FeSbO₃ [R3̄, #148]
functional: r2SCAN+U
enthalpy of formation: -1.57 eV/atom

Er2RuSn2SiTe [P4/nmm]
functional: r²SCAN
enthalpy of formation: -0.87 eV/atom

ThHfO₄ (thorium hafnium oxide) [P2/c, #13]
functional: r²SCAN
enthalpy of formation: -3.95 eV/atom

PtGeTe [P2₁3, #198]
functional: r2SCAN+rVV10
enthalpy of formation: -0.48 eV/atom

RaSr₂(O₂)₃ [C2/c, #15]
functional: r²SCAN
enthalpy of formation: -2.03 eV/atom

ZnAlBO₄ [Pnma, #62]
functional: HSE
enthalpy of formation: -2.48 eV/atom

Cd8BeTe9 [C222]
functional: r2SCAN+rVV10
enthalpy of formation: -0.41 eV/atom

Zn2(CO3)(OH)2 [P21/c]
functional: r²SCAN
enthalpy of formation: -1.43 eV/atom